Formula; Space group; Method; Result
LiCu3Se3; C2/m; r2SCAN+rVV10; net moment 0.00 μB per atom
Ba2ScAlTe5; Cmc21; HSE06, on r2SCAN+rVV10's cells; "slope of the HSE06 band gap with pressure -112 meV per GPa; HSE06 gap's slope with the logarithm of the volume 3.67 eV"